Computed values

1. HBr/t-MoSi2(112) (Si-terminated): r2SCAN+rVV10//rev-vdW-DF2 (remark: the same calculation in rev-vdW-DF2 missed its lab check on binding energies) harmonic ΔG_ads at 200 °C, 10 Pa 0.69 eV, harmonic ΔG_ads at 300 °C, 10 Pa 0.89 eV, harmonic ΔG_ads at 400 °C, 10 Pa 1.09 eV
2. fluorinated α-Al2O3(0001), θ(F) = 15.3 nm⁻², top Al atom (originally bonded to 3 O and 3 F) carrying 1 CF3COO (the surface has 1 F fewer), 1.37 nm² surface cell: r2SCAN+rVV10 atoms-in-molecules (AIM) Bader charge of Al 2.62 e, Σq_Bader over the ligands -0.87 e, Δz(Al), outward positive 0.02 Å, minimum bond length of the Al atom to the surface 1.76 Å, number of surface atoms still bonded to the Al atom 5
3. amorphous 2:1:2 indium-gallium-zinc oxide, In atom (with a share of the trapped electrons; neighbours O at 2.15, 2.18, 2.19, 2.24 and 2.41 Å; nearest metal Ga at 2.73 Å; 1.94 Å from the defect) at an O vacancy (charge 0; the missing O was bonded to 1 In and 2 Ga; nearest metals Ga at 1.2 Å, In at 1.9 Å, Ga at 2.1 Å, Ga at 3.3 Å and Zn at 3.4 Å): r2SCAN (remark: such values missed their lab check, which had only other elements; a learned potential made the glass; it may ionize in a larger cell; the sign means little, as η is near 1) indium-115 quadrupolar coupling C_Q -142 MHz, EFG asymmetry parameter η 0.94
4. Pt-Hg compound PtHg2 (space group P4/mmm), r²SCAN geometry: r2SCAN+SOC + Boltzmann transport with a constant mean free path (remark: not checked against measurements; the lattice has imaginary phonons at 295 K in one or more functionals) orbital magnetoresistance with the field perpendicular to the current (three-axis average, field × mean free path = 100 T nm) 0.36 %, orbital magnetoresistance with the field perpendicular to the current (three-axis average, field × mean free path = 1000 T nm) 15 %, orbital Δρ∥/ρ0 averaged over three axes at Bℓ = 100 T·nm 0.17 %, orbital Δρ∥/ρ0 averaged over three axes at Bℓ = 1000 T·nm 7.3 %